Simulation summary

1. reaction Ru(cymene)(tmm)* → Ru(cyclo[C(CH(CH3)2)CHCHC(CH2)CHCH])(tmm)* + H* on Ru(0001) precovered with 5.0 H per nm², 1.59 nm² cell, cymene: p-cymene, tmm: trimethylenemethane: optB88-vdW//rev-vdW-DF2 (remark: the same calculation in rev-vdW-DF2 missed its lab check on clean surfaces' barriers; the search may have missed a lower arrangement of the layer; any barrier to entering the layer is left out) apparent activation energy relative to the gas-phase reactant -1.25 eV
2. dissociation of adsorbed N2 into 2 adsorbed N atoms on Mo(110) at a F precoverage of 10.7 nm⁻², cell cross-section 1.12 nm^2: rev-vdW-DF2 (remark: this method missed its lab check on clean surfaces' barriers; the layer has a lower arrangement that the search missed; the layer rearranges into a higher form than its reference, and a lower one may exist; any barrier to entering the layer is left out) apparent activation energy relative to the gas-phase reactant -0.26 eV
3. SiH3OC(CH3)(CHC(CH3)(O))* → acac* + SiH3* on Ir(211), acac: acetylacetonate: RPBE//rev-vdW-DF2 (remark: the path may rise further; the barrier may be far too high, as the path may not begin at the reactant's lowest pose; it probably has a faster way to split; only an estimate, as no saddle converged; a reactant or product has no intact minimum; further bonds break past the saddle) apparent activation energy relative to the gas-phase reactant -0.69 eV
4. RhCl(PF3)2* → Rh(PF3)2* + Cl* on Rh(111) precovered with 2.5 Cl/nm², cell cross-section 1.57 nm^2: rev-vdW-DF2 (remark: this method missed its lab check on clean surfaces' barriers) apparent activation energy relative to the gas-phase reactant -3.21 eV, ΔETS relative to the clean surface (gas-phase reference for both) 0.04 eV